Simulation summary

compound, space group, case, functional, remark, result
TaRuRhGa intermetallic, I-4m2, -, r2SCAN, -, mean density of states in a window of roughly ±0.2 eV centred on EF 0.266 states/eV per atom; mean Fermi velocity ⟨vF⟩ 6.578 10⁵ m/s
Hf3Ru2Ni intermetallic, P4/mmm, "(110) surface plane, d_slab = 11.3 Å", PBEsol, -, mean density of states in a window of roughly ±0.2 eV centred on EF 0.767 states/eV per atom
Nb3WMo2 intermetallic, -, "(001) film, film thickness ~14 Å, {110}-oriented with respect to the parent cubic axes, Si in place of the outermost Mo", PBEsol, -, mean density of states in a window of roughly ±0.2 eV centred on EF 0.783 states/eV per atom
Mg2Rh intermetallic, P-62m, "(10-10) surface plane, d_slab = 6.5 Å", HSE06, -, mean density of states in a window of roughly ±0.2 eV centred on EF 0.301 states/eV per atom
CrAl2 intermetallic, -, "(001) film, thickness ~12 Å, Ga replacing the outermost Al atoms", HSEsol, -, mean density of states in a window of roughly ±0.2 eV centred on EF 0.351 states/eV per atom; spin polarization ratio near the Fermi energy -24.02 %; largest single-site spin moment (m_max) 3.705 μB
Ni2SnSb, -, "(010) film, about 10 Å thick (on the ordered crystal's own axes), with Au for the outermost Sn", LDA, -, mean density of states in a window of roughly ±0.2 eV centred on EF 0.619 states/eV per atom
hafnium cobalt nickel silicide Hf3Co2NiSi3, P3m1, -, r2SCAN+rVV10, -, mean density of states in a window of roughly ±0.2 eV centred on EF 0.253 states/eV per atom
Pt2Ni3Al5 intermetallic, P2/m, "(110) surface plane, d_slab = 8.2 Å", PBEsol, -, mean density of states in a window of roughly ±0.2 eV centred on EF 0.538 states/eV per atom
PtNiAgAl3 intermetallic, P3m1, "(11-20) surface plane, d_slab = 7.2 Å", PBEsol, doubtful, mean density of states in a window of roughly ±0.2 eV centred on EF 0.448 states/eV per atom
Sc5IrNi4 intermetallic, P4/mmm, "(110) surface plane, d_slab = 8.8 Å", r2SCAN+rVV10, -, mean density of states in a window of roughly ±0.2 eV centred on EF 0.521 states/eV per atom
CaAg2Ga intermetallic, R-3m, "(10-10) surface plane, d_slab = 7.8 Å", PBEsol, -, mean density of states in a window of roughly ±0.2 eV centred on EF 0.578 states/eV per atom
Sc3Te4, C2/m, "(001) surface, 12.6 Å film", HSE06, -, mean density of states in a window of roughly ±0.2 eV centred on EF 0.420 states/eV per atom
MnFe2Ge, Fm-3m, "(110) surface, 6.0 Å film", r2SCAN, -, mean density of states in a window of roughly ±0.2 eV centred on EF 0.831 states/eV per atom; spin polarization ratio near the Fermi energy -32.47 %; largest single-site spin moment (m_max) 3.414 μB
RuPdAs, F-43m, "(110) surface, 6.1 Å film", HSEsol+SOC, -, mean density of states in a window of roughly ±0.2 eV centred on EF 0.365 states/eV per atom
Ag3CuIn, Pnma, "(100) surface, 7.0 Å film", LDA, -, mean density of states in a window of roughly ±0.2 eV centred on EF 0.318 states/eV per atom
tantalum germanide Ta10Ge7, P-31m, "(11-20) surface plane, d_slab = 7.7 Å", r2SCAN+rVV10+SOC, -, mean density of states in a window of roughly ±0.2 eV centred on EF 0.477 states/eV per atom
ScNbGe, I4/mmm, "(001) surface, 7.4 Å film", PBEsol, -, mean density of states in a window of roughly ±0.2 eV centred on EF 0.641 states/eV per atom
Zr4ZnIn intermetallic, C2/m, -, r2SCAN, -, mean density of states in a window of roughly ±0.2 eV centred on EF 0.816 states/eV per atom
WRh5 intermetallic, P-62m, "(10-10) surface plane, d_slab = 16.3 Å", r2SCAN, -, mean density of states in a window of roughly ±0.2 eV centred on EF 1.181 states/eV per atom
Sc3Ru3Ge2Si, P-62m, -, HSE06, -, mean density of states in a window of roughly ±0.2 eV centred on EF 0.129 states/eV per atom
Zr3PdAu2Zn3 intermetallic, P-62m, "(10-10) surface plane, d_slab = 19.3 Å", HSE06, -, mean density of states in a window of roughly ±0.2 eV centred on EF 0.575 states/eV per atom
NiCu3Al3 intermetallic, R3m, -, PBEsol, -, mean density of states in a window of roughly ±0.2 eV centred on EF 0.338 states/eV per atom; VRH shear modulus G 56.01 GPa; VRH-averaged elastic modulus E 147.8 GPa; stiffness matrix element C11 205.6 GPa; stiffness matrix element C12 106.8 GPa; stiffness matrix element C13 78.28 GPa
Ti2Ta2Zn intermetallic, Fmmm, "(010) surface plane, d_slab = 8.7 Å", LDA, -, mean density of states in a window of roughly ±0.2 eV centred on EF 1.387 states/eV per atom
CaLaNiCu intermetallic, Amm2, "(110) surface plane, d_slab = 7.1 Å", r2SCAN, -, mean density of states in a window of roughly ±0.2 eV centred on EF 0.638 states/eV per atom